Calculated properties

r²SCAN predicts that LiCu3 [Pmm2] (remark: doubtful) has a Fermi velocity averaged over the Fermi surface of 8.250 10⁵ m/s.